compound; system; theory; remark; CB edge position (K point) vs. top vacuum level [eV]; share of the CBM partial charge density in layer 1 from the bottom [%]; share of the CBM partial charge density in layer 2 from the bottom [%]; share of the CBM partial charge density in layer 3 from the bottom [%]; share of the CBM partial charge density in layer 4 from the bottom [%]; share of the CBM partial charge density in layer 5 from the bottom [%]
AbA CaC AbA CaC AbA-stacked 5-layer MoS₂; site order: bottom to top, uppercase = anion; r2SCAN+rVV10; not checked against measurements; -4.442; 0.00; 50; 0.00; 50; 0.00